First-principles data

| Crystal | System | Functional | Remark | Result |
|---|---|---|---|---|
| glassy InGaZnO₄ | O atom (bonded to 3 In and 1 Zn; 2.82 Å from the defect) at an O vacancy (charge 0; the missing O was bonded to 1 In and 2 Zn; nearest metals Zn at 1.9 Å, In at 1.9 Å, Zn at 2.3 Å, Ga at 2.8 Å and Ga at 3.0 Å) | HSE06 on r2SCAN geometries | such values missed their lab check; a learned potential made the glass | NQCC C_Q for ¹⁷O -3.00 MHz |
| gaseous Mo(iPrCp)2H2⁺ | doublet, cation of: dihydridobis(isopropylcyclopentadienyl)molybdenum | ωB97X-D3(BJ) | - | shortest central atom–ligand distance d(Mo–C) 2.290 Å; longest Mo(center)–C(ligand) distance 2.317 Å; shortest central atom–ligand distance d(Mo–H) 1.648 Å; longest Mo(center)–H(ligand) distance 1.660 Å; angle H-Mo-H 64 degrees; smallest H-Mo-iPrCp angle 101 degrees |
| missing O atom with 2 H atoms added, near the boundary of amorphous Al₂O₃ on amorphous InGaZn₄O₇ | 0.7 Å into the amorphous Al2O3 from interface 1 | DFT-r2SCAN | one site in one model; includes a wider rearrangement of the stack; a lower structure may be missing; not checked against measurements | binding energy against dissociation into 2 free H atoms (positive = bound), with charge +2 conserved 5.07 eV |
| parallel-stacked heterobilayer of SnS₂ on GaSe sliding from the AbbA BcA to the AbbA CaB configuration | sites lettered from the bottom, anions in capitals, strained to a common lattice | r2SCAN+rVV10 | not checked against measurements | sliding barrier (out of AbbA BcA stacking) 17.57 meV per unit cell; sliding barrier per area (out of AbbA BcA stacking) 1.479 meV/Å²; sliding barrier (out of AbbA CaB stacking) 12.11 meV per unit cell |